Computed values

Calculations on Ta4Te5Se3 [No. 8] with SOGGA (remark: doubtful: it includes the strain energy of another functional's geometry) yield an energy of mixing ΔE_mix (reference states: TaSe2 and TaTe2, both in space group P-3m1) of 5.079 meV/atom.
Calculations on Ta2Te3Se [No. 164] with HSEsol (remark: doubtful: it includes the strain energy of another functional's geometry) yield an energy of mixing ΔE_mix (reference states: TaSe2 and TaTe2, both in space group P-3m1) of 5.342 meV/atom.